DFT results

Formula & Case & Functional & Remark & Result \\
\hline
a-InZnO (In:Zn = 1:2) & O atom (bonded to 4 Zn at 1.93 to 2.03 Å), melt-quench model no. 7, without defects & LAK on r2SCAN geometries & such values missed their lab check; a learned potential made the glass & ¹⁷O quadrupolar coupling constant C_Q -2.56 MHz \\
amorphous In-Ga oxide (In:Ga = 1:5) & O atom (bonded to 3 Ga at 1.89 to 2.03 Å), defect-free, quenched sample 4 & LAK on r2SCAN geometries & such values missed their lab check; a learned potential made the glass & ¹⁷O quadrupolar coupling constant C_Q 5.51 MHz \\
a-In–Ga–Zn–O with cation ratio In:Ga:Zn = 1:4:1 & O atom (bonded to 1 In, 1 Ga and 2 Zn at 1.88 to 2.29 Å), melt-quench model no. 3, without defects & LAK on r2SCAN geometries & such values missed their lab check; a learned potential made the glass & ¹⁷O quadrupolar coupling constant C_Q 2.52 MHz \\
a-InZnO (In:Zn = 5:1) & O atom (bonded to 4 In at 2.13 to 2.33 Å), melt-quench model no. 6, without defects & r2SCAN with semicore states & such values missed their lab check; a learned potential made the glass & ¹⁷O quadrupolar coupling constant C_Q 1.97 MHz \\
a-GaZnO (Ga:Zn = 5:1) & O atom (bonded to 3 Ga and 1 Zn; 2.90 Å from the defect) at an O vacancy holding two H (charge +2; as one H on metal and a hydroxyl; the missing O was bonded to 3 Ga; nearest metals Ga at 1.8 Å, Ga at 1.8 Å, Ga at 2.5 Å, Ga at 3.3 Å and Ga at 3.4 Å) & HSE06 on r2SCAN geometries & such values missed their lab check; a learned potential made the glass & ¹⁷O quadrupolar coupling constant C_Q -3.33 MHz \\
amorphous In2O3 & O atom (bonded to 3 In; 3.33 Å from the defect) at interstitial H (charge +1; as a hydroxyl; nearest metals In at 2.4 Å, In at 2.7 Å, In at 2.7 Å, In at 2.8 Å and In at 2.8 Å) & HSE06 on r2SCAN geometries & such values missed their lab check; a learned potential made the glass & ¹⁷O quadrupolar coupling constant C_Q 4.80 MHz \\
a-In–Ga–Zn–O with cation ratio In:Ga:Zn = 1:3:6 & O atom (bonded to 1 Ga and 2 Zn; 2.77 Å from the defect) at an O vacancy holding one H (charge +1; as H on metal; the missing O was bonded to 1 Ga and 3 Zn; nearest metals Ga at 1.8 Å, Zn at 2.0 Å, Zn at 2.3 Å, Zn at 2.8 Å and Ga at 3.4 Å) & r2SCAN & such values missed their lab check; a learned potential made the glass & ¹⁷O quadrupolar coupling constant C_Q 4.25 MHz; electric field gradient asymmetry parameter 0.50 \\
amorphous In-Ga-Zn oxide (In:Ga:Zn = 10:1:1) & O atom (bonded to 3 In at 2.02 to 2.19 Å), defect-free, quenched sample 5 & r2SCAN with semicore states & such values missed their lab check; a learned potential made the glass & ¹⁷O quadrupolar coupling constant C_Q 4.85 MHz \\
a-In–Ga–Zn–O with cation ratio In:Ga:Zn = 2:3:1 & O atom (bonded to 1 Ga and 2 Zn; to 1 Ga and 3 Zn without the defect; 3.34 Å from the defect) at an O vacancy (charge +2; the missing O was bonded to 1 In and 2 Ga; nearest metals Ga at 2.4 Å, In at 2.5 Å, Ga at 3.4 Å, In at 3.4 Å and Ga at 3.4 Å) & LAK on r2SCAN geometries & such values missed their lab check; a learned potential made the glass; includes a lasting rearrangement of the glass & ¹⁷O quadrupolar coupling constant C_Q 4.80 MHz \\
a-In–Ga–Zn–O with cation ratio In:Ga:Zn = 1:2:1 & O atom (bonded to 3 Ga; 3.28 Å from the defect) at interstitial H (charge -1; as a hydroxyl; nearest metals Ga at 2.4 Å, Ga at 2.4 Å, In at 2.8 Å, Ga at 2.9 Å and Ga at 3.0 Å) & r2SCAN & such values missed their lab check; a learned potential made the glass; it may ionize in a larger cell; metals trap two of the electrons, and in HSE06 such forms are almost never as stable as charge +1; includes a lasting rearrangement of the glass & ¹⁷O quadrupolar coupling constant C_Q 5.50 MHz; electric field gradient asymmetry parameter 0.72 \\
a-GaZnO (Ga:Zn = 2:1) & O atom (bonded to 2 Ga and 1 Zn; 2.72 Å from the defect) at an O vacancy holding two H (charge +2; as one H on metal and a hydroxyl; the missing O was bonded to 2 Ga and 1 Zn; nearest metals Ga at 1.8 Å, Ga at 1.9 Å, Zn at 3.2 Å, Ga at 3.4 Å and Ga at 3.5 Å) & HSE06 on r2SCAN geometries & such values missed their lab check; a learned potential made the glass & ¹⁷O quadrupolar coupling constant C_Q 5.05 MHz \\
a-InGaO (In:Ga = 2:1) & O atom (bonded to 3 In; 3.89 Å from the defect) at interstitial H (charge -1; as H on metal; nearest metals In at 1.8 Å, In at 2.0 Å, In at 2.1 Å, Ga at 3.2 Å and In at 3.5 Å) & r2SCAN & such values missed their lab check; a learned potential made the glass; usually not the lowest form at this charge & ¹⁷O quadrupolar coupling constant C_Q 4.99 MHz; electric field gradient asymmetry parameter 0.51 \\
a-InGaO (In:Ga = 3:1) & O atom (bonded to 3 In and 1 Ga at 1.91 to 2.25 Å), melt-quench model no. 8, without defects & r2SCAN with semicore states & such values missed their lab check; a learned potential made the glass & ¹⁷O quadrupolar coupling constant C_Q -2.42 MHz \\
a-In–Ga–Zn–O with cation ratio In:Ga:Zn = 3:2:1 & O atom (bonded to 2 Ga and 1 Zn; 2.37 Å from the defect) at an O vacancy holding two H (charge +2; as one H on metal and a hydroxyl; the missing O was bonded to 2 In and 1 Ga; nearest metals In at 2.0 Å, In at 2.1 Å, Ga at 2.8 Å, Ga at 3.0 Å and Ga at 3.4 Å) & r2SCAN & such values missed their lab check; a learned potential made the glass & ¹⁷O quadrupolar coupling constant C_Q 5.72 MHz; electric field gradient asymmetry parameter 0.21 \\
amorphous In-Ga-Zn oxide (In:Ga:Zn = 4:1:1) & O atom (bonded to 3 In and 1 Zn at 2.12 to 2.15 Å), defect-free, quenched sample 5 & LAK on r2SCAN geometries & such values missed their lab check; a learned potential made the glass & ¹⁷O quadrupolar coupling constant C_Q 2.25 MHz \\
amorphous In-Ga oxide (In:Ga = 1:1) & O atom (bonded to 2 In and 1 Ga at 1.88 to 2.17 Å), defect-free, quenched sample 8 & LAK on r2SCAN geometries & such values missed their lab check; a learned potential made the glass & ¹⁷O quadrupolar coupling constant C_Q 5.19 MHz \\